Calculated properties

Al<sub>2</sub>Ga<sub>2</sub>Sb<sub>3</sub>As (P3m1, no. 156) / DFT (PBEsol) / theoretical band gap 0.00 eV
Bi<sub>12</sub>TiO<sub>20</sub> (I23, no. 197) / GW (G₀W₀@PBEsol) / theoretical band gap 3.21 eV [measured: band gap = 3.1 eV (sillenite, single crystal)]
tantalum(IV) selenide (R-3m, no. 166), -0.8% biaxial strain in the (0001) plane / DFT-LDA / theoretical band gap 0.00 eV [measured: unstrained TaSe2 (2H, P63/mmc): band gap = 0 eV (a metal, no gap)]
Y<sub>3</sub>ZrAs<sub>4</sub> (Cmmm, no. 65) / HSE06 hybrid DFT / theoretical band gap 0.00 eV
LuYTl<sub>6</sub> (P4/mmm, no. 123), +1.5% shear strain between [100] and [001] / r2SCAN meta-GGA / theoretical band gap 0.00 eV
Nb3PdO8 (Cm), on the lattice of Nb3NiO8 / HSE06 hybrid DFT / theoretical band gap 0.00 eV
LiYI4 (P2/m) / HSE06+D3 / theoretical band gap 3.20 eV
Ni2In3 (P-3m1), -2.4% uniaxial strain along [0001] / DFT (PBEsol) / theoretical band gap 0.00 eV
Cs3TbF6 (Fm-3m, no. 225) / PBEsol+U / theoretical band gap 4.44 eV
Pt<sub>2</sub>Ni<sub>3</sub>Pb<sub>4</sub> (P3m1, no. 156), at 3 GPa / HSE06 hybrid DFT / theoretical band gap 0.00 eV
Pb<sub>6</sub>S<sub>2</sub>SeTe<sub>3</sub> (Pmmm, no. 47), -0.75% biaxial strain in the (001) plane / HSE06 hybrid DFT / theoretical band gap 0.34 eV
CaFeNiSi<sub>2</sub> (I-4m2, no. 119), -3% biaxial strain in the (001) plane, other dimensions held / rSCAN / theoretical band gap 0.00 eV
TaRhNi<sub>4</sub> (F-43m, no. 216), +2% biaxial strain in the (111) plane / HSE06 hybrid DFT / theoretical band gap 0.00 eV
C<sub>7</sub>H<sub>6</sub>Cl<sub>4</sub>N<sub>2</sub>O<sub>2</sub> (Cc, no. 9), at 8 GPa / HSE06+D3 / theoretical band gap 3.75 eV
MgCdZnHgTe<sub>4</sub> (Pmm2, no. 25) / r2SCAN meta-GGA / theoretical band gap 1.12 eV
SbSeBr (P63mc) / QSGW / theoretical band gap 1.85 eV [measured: SbSeBr (SbSI type, Pnma): band gap = 1.84 eV]
C10H12Cl2AgN4O2 (P-1, No. 2) / SOGGA / theoretical band gap 0.00 eV
TaTi2SiC4 (P3m1), -3% biaxial strain in the (10-10) plane / DFT-LDA / theoretical band gap 0.00 eV
Ba<sub>2</sub>BiAsO<sub>6</sub> (R-3, no. 148), on the lattice of Ba2BiSbO6 / HSE06 hybrid DFT (remark: doubtful) / theoretical band gap 2.40 eV
Hg<sub>7</sub>Al (Fm-3m, no. 225) / HSE06 hybrid DFT / theoretical band gap 0.00 eV
LaYAl<sub>2</sub>O<sub>6</sub> (P-3m1, no. 164) / r2SCAN meta-GGA / theoretical band gap 4.15 eV
LuNi<sub>4</sub>Ga<sub>2</sub>Al (R-3m, no. 166), -0.5% biaxial strain in the (10-10) plane / r2SCAN meta-GGA / theoretical band gap 0.00 eV
Hf<sub>7</sub>AlC<sub>2</sub>N<sub>2</sub> (Pmm2, no. 25), -1.5% biaxial strain in the (001) plane / HSE06 hybrid DFT / theoretical band gap 0.00 eV
Mo2ZrS4Te2 (P-3m1) / N12-SX / theoretical band gap 0.00 eV
Sr<sub>2</sub>ZnH<sub>6</sub> (P-3m1, no. 164) / M06-SX / theoretical band gap 2.56 eV
Fe<sub>7</sub>Al (I4/mmm, no. 139), +1.2% biaxial strain in the (001) plane / HSE06 hybrid DFT / theoretical band gap 0.00 eV
Sr3Ca3HfO8 (C2/m), +2% uniaxial strain along [001], other dimensions held / HSE06 hybrid DFT / theoretical band gap 5.33 eV
MgCd<sub>2</sub>SnO<sub>4</sub> (Imm2, no. 44), at 15 GPa / HSE06 hybrid DFT / theoretical band gap 0.00 eV
L12 Fe<sub>3</sub>Ge, spins parallel / r2SCAN meta-GGA / theoretical band gap 0.00 eV
SrRhO<sub>6</sub>Cl (P312, no. 149) / CAM-B3LYP / theoretical band gap 6.62 eV
HfZr<sub>2</sub>Pd<sub>4</sub>As<sub>4</sub> (Pm, no. 6) / DFT-LDA / theoretical band gap 0.00 eV
LaWO<sub>4</sub> (C2/c, no. 15) / DFT (PBEsol) / theoretical band gap 0.00 eV